Calculated properties

Formula & Case & Method & Remark & Result \\
\hline
clean W(110) & reaction [C4H9S]* + SiH(NMe2)3 → NMe2* + [C4H9S]SiH(NMe2)2 (SiH(NMe2)3 = tris(dimethylamino)silane) at a full inhibitor layer of butanethiol (bound by BuSH → C4H9S* + ½ H2; 6.1 per nm²), 1.48 nm² cell & rev-vdW-DF2//r2SCAN+rVV10 & not checked against measurements; from a constrained structure, not a true saddle & energy of the transition state with respect to the separated reactants 9.59 eV; ΔE‡ (from the adsorbed state) 10.00 eV \\
amorphous Al$_{2}$O$_{3}$ film surface with an areal OH density of 7.2/nm² & reaction [C6H5N]H* + MoO2(acac)2 → [C6H5N]MoO2(acac)* + Hacac (MoO2(acac)2 = bis(acetylacetonato)dioxomolybdenum) at a full inhibitor layer of aniline (bound by aniline + OH* → C6H6N* + H2O; 4.5 per nm²), less one molecule per cell,, 1.11 nm² cell & rev-vdW-DF2//r2SCAN+rVV10 & not checked against measurements; one patch of a glass that a learned potential made; the slab has a lower form & energy of the transition state with respect to the separated reactants 0.98 eV; energy change of reaction from isolated reactants to adsorbed products -0.34 eV; E(separated products) − E(separated reactants) 0.13 eV \\
amorphous HfO$_{2}$ film surface with an areal OH density of 6.7/nm² & reaction HfCl4 → HfCl3* + Cl* at a full inhibitor layer of benzoic acid (bound by PhCOOH + OH* → C7H5O2* + H2O; 5.0 per nm²), 1.19 nm² cell & optB88-vdW//r2SCAN+rVV10 & not checked against measurements; a higher saddle may lie on the way; one patch of a glass that a learned potential made & energy of the transition state with respect to the separated reactants 2.30 eV; ΔE‡ (from the adsorbed state) 2.86 eV; inhibitor-induced shift in transition-state energy (inhibited minus uninhibited surface, each at its best site) 4.30 eV \\
clean Cu(111) & reaction Hf(NMe2)4 → Hf(NMe2)3* + NMe2* (Hf(NMe2)4 = tetrakis(dimethylamido)hafnium) at a full inhibitor layer of isopropanol (bound by iPrOH → C3H7O* + ½ H2; 3.4 per nm²), 1.48 nm² cell & r2SCAN+rVV10 & not checked against measurements; from a constrained structure, not a true saddle; the inhibitors move aside, over an unknown barrier & energy of the transition state with respect to the separated reactants 1.53 eV; ΔE‡ (from the adsorbed state) 2.17 eV \\
amorphous SiO$_{2}$ film surface with an areal OH density of 4.1/nm² & reaction [C7H5O2]* + Ru(EtCp)2 → EtCp* + [C7H5O2]Ru(EtCp) (Ru(EtCp)2 = bis(ethylcyclopentadienyl)ruthenium) at a full inhibitor layer of benzoic acid (bound by PhCOOH + OH* → C7H5O2* + H2O; 3.4 per nm²), 1.45 nm² cell & r2SCAN+rVV10 & not checked against measurements; from a constrained structure, not a true saddle; one patch of a glass that a learned potential made; the slab has a lower form & energy of the transition state with respect to the separated reactants 4.58 eV; ΔE‡ (from the adsorbed state) 5.40 eV \\
clean Ru(0001) & reaction Ru(acac)3 → C15H20O6Ru* + H* (by C-H scission; Ru(acac)3 = tris(acetylacetonato)ruthenium) at a full inhibitor layer of (dimethylamino)trimethylsilane (bound by SiMe3(NMe2) → SiC5H14N* + ½ H2; 1.9 per nm²), 1.57 nm² cell & r2SCAN+rVV10 & not checked against measurements; an unconfirmed saddle; the inhibitors move aside, over an unknown barrier & energy of the transition state with respect to the separated reactants 0.04 eV; ΔE‡ (from the adsorbed state) 0.95 eV; inhibitor-induced shift in transition-state energy (inhibited minus uninhibited surface, each at its best site) 3.67 eV \\
bare TiN(100) surface & reaction MoO2Cl2 → MoO2Cl* + Cl* at a full inhibitor layer of butanoic acid (bound by nPrCOOH → C4H7O2* + ½ H2; 5.6 per nm²), 1.78 nm² cell & optB88-vdW//r2SCAN+rVV10 & not checked against measurements; from a constrained structure, not a true saddle; its electronic state is in doubt & energy of the transition state with respect to the separated reactants 2.39 eV; inhibitor-induced shift in transition-state energy (inhibited minus uninhibited surface, each at its best site) 5.88 eV \\
bare Co(0001) & reaction RuCp2 → Ru(C5H5)* + C5H5* (RuCp2 = bis(cyclopentadienyl)ruthenium), 0.84 nm² cell & r2SCAN+rVV10 & this method missed its lab check on barriers; a higher saddle may lie on the way; crowded by its periodic images & energy of the transition state with respect to the separated reactants -0.60 eV \\